Ca4P6O19 (space group P-1)
functional: r2SCAN
single-crystal elastic constant C11: 130 GPa
single-crystal elastic constant C12: 38.7 GPa
single-crystal elastic constant C13: 35.4 GPa
single-crystal elastic constant C22: 133 GPa
single-crystal elastic constant C23: 39.5 GPa
single-crystal elastic constant C33: 128 GPa

CaV(AsO4)2 (space group C2/m)
functional: r²SCAN+U
single-crystal elastic constant C46: -12.2 GPa

rhombohedral Sr₃BiO₆ (space group R-3, No. 148)
functional: r2SCAN
single-crystal elastic constant C15: -0.7 GPa

trigonal Cs₃KTe₂O₈ (space group P-3m1, No. 164)
functional: r2SCAN
single-crystal elastic constant C11: 38.8 GPa
single-crystal elastic constant C12: 14.6 GPa
single-crystal elastic constant C13: 10.7 GPa
single-crystal elastic constant C33: 59.2 GPa
single-crystal elastic constant C44: 9.4 GPa
single-crystal elastic constant C14: -0.9 GPa